With r2SCAN+rVV10, we obtain for Ti on Sb's site in orthorhombic Sb2Se3 (Pnma) (on the 4c site with 5 Se neighbours at a mean 2.84 Å) (remark: a lower state may be missing; the spin is unsure; this charge state isn't settled) a local magnetic moment on the Ti atom in charge state 0, within its PAW sphere of 0.87 μB and a local magnetic moment on the Ti atom in charge state -2, within its PAW sphere of 0.85 μB.